Task: estimate the DFT (r2SCAN) result for rhombohedral O13Ti8 (R-3).
Answer: theoretical density 4.08 g cm⁻³, energy relative to the most stable decomposition products 29 meV per atom and atomisation energy per atom 6.73 eV atom⁻¹

Q: What does DFT (r2SCAN) give for the (010) surface plane of orthorhombic MgN5Ti4 (Immm) (remark: on (010), C next to Ti, H to N)?
A: The E_FS(CH4 dissociation, adjacent fragments, r²SCAN) is 0.90 eV.

Task: estimate the DFT (r2SCAN) result for the (102) surface plane of tetragonal Ir2NbTi (P4/mmm).
Answer: γ_surf 2.19 J m-2

Task: estimate the DFT (r2SCAN) result for the (112) surface plane of tetragonal PbPd5Sb (P4/mmm).
Answer: γ_surf 0.97 J m-2